Simulation summary

DFT (r2SCAN) predicts that LaPtP [I4<sub>1</sub>md, tetragonal] has a resistivity from phonons at 300 K (in the basal plane) of 72.96 μΩ cm, a resistivity from phonons at 300 K (along c) of 164.4 μΩ cm, an electron-phonon coupling constant λ of 0.426 and an electrons' mean free path at 300 K of 3.651 nm.
DFT-PBEsol predicts that Sc<sub>2</sub>CuGa<sub>3</sub> [P3m1, trigonal] (on the lattice of Sc2AuGa3) has a resistivity from phonons at 300 K (in the basal plane) of 18.30 μΩ cm, a resistivity from phonons at 300 K (along c) of 52.76 μΩ cm, an electron-phonon coupling constant λ of 0.124 and an electrons' mean free path at 300 K of 15.57 nm.
DFT (r2SCAN) gives Y<sub>3</sub>Ru<sub>2</sub>Pt [P4/mmm, tetragonal] (on the lattice of Y3Ru2Ni) a resistivity from phonons at 300 K (in the basal plane) of 8.038 μΩ cm, a resistivity from phonons at 300 K (along c) of 5.026 μΩ cm, an electron-phonon coupling constant λ of 0.135 and an electrons' mean free path at 300 K of 24.72 nm.
DFT (r2SCAN) predicts that HfAgNiAl [P6<sub>3</sub>mc, hexagonal] has a resistivity from phonons at 300 K (in the basal plane) of 32.66 μΩ cm, a resistivity from phonons at 300 K (along c) of 88.74 μΩ cm, an electron-phonon coupling constant λ of 0.440 and an electrons' mean free path at 300 K of 4.734 nm.
DFT (r2SCAN) gives La<sub>2</sub>PtAl<sub>3</sub> [R-3m, rhombohedral] a resistivity from phonons at 300 K (in the basal plane) of 33.70 μΩ cm, a resistivity from phonons at 300 K (along c) of 27.89 μΩ cm, an electron-phonon coupling constant λ of 0.497 and an electrons' mean free path at 300 K of 5.740 nm.
DFT (r2SCAN) gives Hf<sub>2</sub>C [P-3m1, trigonal] a resistivity from phonons at 300 K (in the basal plane) of 21.41 μΩ cm, a resistivity from phonons at 300 K (along c) of 44.84 μΩ cm, an electron-phonon coupling constant λ of 0.381 and an electrons' mean free path at 300 K of 6.080 nm.
DFT (r2SCAN) gives Ca<sub>2</sub>Sn<sub>2</sub>SbP [P4mm, tetragonal] a resistivity from phonons at 300 K (in the basal plane) of 26.25 μΩ cm, a resistivity from phonons at 300 K (along c) of 221.0 μΩ cm, an electron-phonon coupling constant λ of 0.486 and an electrons' mean free path at 300 K of 7.495 nm.
DFT (r2SCAN) predicts that Sr3CaGa2 [P4/mmm] has a resistivity from phonons at 300 K (in the basal plane) of 45.31 μΩ cm, a resistivity from phonons at 300 K (along c) of 49.68 μΩ cm, an electron-phonon coupling constant λ of 0.459 and an electrons' mean free path at 300 K of 5.904 nm.
DFT (r2SCAN) predicts that Sc4Cu3 [R-3m] (on the lattice of Sc4Ir3) has a resistivity from phonons at 300 K (in the basal plane) of 51.56 μΩ cm, a resistivity from phonons at 300 K (along c) of 56.87 μΩ cm, an electron-phonon coupling constant λ of 0.556 and an electrons' mean free path at 300 K of 2.811 nm.
DFT-PBEsol predicts that Y3O [R-3c] has a resistivity from phonons at 300 K (in the basal plane) of 111.2 μΩ cm, a resistivity from phonons at 300 K (along c) of 34.02 μΩ cm, an electron-phonon coupling constant λ of 0.409 and an electrons' mean free path at 300 K of 2.901 nm.
DFT-PBEsol predicts that Ti3Ni3GeSi2 [P-62m] (remark: doubtful) has a resistivity from phonons at 300 K (in the basal plane) of 196.9 μΩ cm, a resistivity from phonons at 300 K (along c) of 86.79 μΩ cm, an electron-phonon coupling constant λ of 0.296 and an electrons' mean free path at 300 K of 2.215 nm.
DFT (r2SCAN) predicts that TiRuPt [P6<sub>3</sub>/mmc, hexagonal] has a resistivity from phonons at 300 K (in the basal plane) of 44.56 μΩ cm, a resistivity from phonons at 300 K (along c) of 22.83 μΩ cm, an electron-phonon coupling constant λ of 0.512 and an electrons' mean free path at 300 K of 4.639 nm.
DFT-PBEsol predicts that LaPd<sub>2</sub>Al<sub>3</sub> [P6/mmm, hexagonal] has a resistivity from phonons at 300 K (in the basal plane) of 17.69 μΩ cm, a resistivity from phonons at 300 K (along c) of 14.49 μΩ cm, an electron-phonon coupling constant λ of 0.442 and an electrons' mean free path at 300 K of 8.515 nm.
DFT (r2SCAN) predicts that CaIrAl<sub>3</sub> [I4mm, tetragonal] has a resistivity from phonons at 300 K (in the basal plane) of 20.24 μΩ cm, a resistivity from phonons at 300 K (along c) of 26.55 μΩ cm, an electron-phonon coupling constant λ of 0.628 and an electrons' mean free path at 300 K of 5.545 nm.
DFT (r2SCAN) predicts that LaCuGa<sub>6</sub> [P4/mmm, tetragonal] has a resistivity from phonons at 300 K (in the basal plane) of 15.45 μΩ cm, a resistivity from phonons at 300 K (along c) of 30.79 μΩ cm, an electron-phonon coupling constant λ of 0.341 and an electrons' mean free path at 300 K of 12.48 nm.
DFT (r2SCAN) gives CaRhGe<sub>3</sub> [I4mm, tetragonal] a resistivity from phonons at 300 K (in the basal plane) of 36.17 μΩ cm, a resistivity from phonons at 300 K (along c) of 25.60 μΩ cm, an electron-phonon coupling constant λ of 0.546 and an electrons' mean free path at 300 K of 6.342 nm.
DFT (r2SCAN) gives CaAgIn<sub>5</sub> [P4/mmm, tetragonal] a resistivity from phonons at 300 K (in the basal plane) of 16.60 μΩ cm, a resistivity from phonons at 300 K (along c) of 23.76 μΩ cm, an electron-phonon coupling constant λ of 0.693 and an electrons' mean free path at 300 K of 6.955 nm.
Measurements on Ta2AlC (P63/mmc) find a resistivity of 25.6 μΩ cm (ceramic). DFT (r2SCAN) predicts that Ta2AlC MAX phase [P63/mmc] has a resistivity from phonons at 300 K (in the basal plane) of 9.847 μΩ cm, a resistivity from phonons at 300 K (along c) of 53.47 μΩ cm, an electron-phonon coupling constant λ of 0.319 and an electrons' mean free path at 300 K of 10.76 nm.
DFT-PBEsol predicts that RuRh [I41/amd] has a resistivity from phonons at 300 K (in the basal plane) of 8.291 μΩ cm, a resistivity from phonons at 300 K (along c) of 10.25 μΩ cm, an electron-phonon coupling constant λ of 0.585 and an electrons' mean free path at 300 K of 5.061 nm.
DFT-PBEsol predicts that Zr<sub>2</sub>ZnAl<sub>3</sub> [R-3m, rhombohedral] has a resistivity from phonons at 300 K (in the basal plane) of 23.12 μΩ cm, a resistivity from phonons at 300 K (along c) of 24.40 μΩ cm, an electron-phonon coupling constant λ of 0.136 and an electrons' mean free path at 300 K of 10.36 nm.
DFT (r2SCAN) gives TaIrPtNi [I-4m2] a resistivity from phonons at 300 K (in the basal plane) of 20.01 μΩ cm, a resistivity from phonons at 300 K (along c) of 11.06 μΩ cm, an electron-phonon coupling constant λ of 0.283 and an electrons' mean free path at 300 K of 8.124 nm.
DFT-PBEsol predicts that Cu<sub>6</sub>MgAl [P-6m2, hexagonal] (on the lattice of Cu6ZnAl) has a resistivity from phonons at 300 K (in the basal plane) of 5.312 μΩ cm, a resistivity from phonons at 300 K (along c) of 3.348 μΩ cm, an electron-phonon coupling constant λ of 0.213 and an electrons' mean free path at 300 K of 22.30 nm.
DFT (r2SCAN) gives RuCuAl<sub>4</sub> [R-3m, rhombohedral] (remark: doubtful: the smearing may have much effect on the result) a resistivity from phonons at 300 K (in the basal plane) of 14.78 μΩ cm, a resistivity from phonons at 300 K (along c) of 39.89 μΩ cm, an electron-phonon coupling constant λ of 0.531 and an electrons' mean free path at 300 K of 7.415 nm.
DFT (r2SCAN) predicts that Co<sub>2</sub>NiSi<sub>6</sub> [P-3m1, trigonal] has a resistivity from phonons at 300 K (in the basal plane) of 7.355 μΩ cm, a resistivity from phonons at 300 K (along c) of 9.891 μΩ cm, an electron-phonon coupling constant λ of 0.275 and an electrons' mean free path at 300 K of 16.76 nm.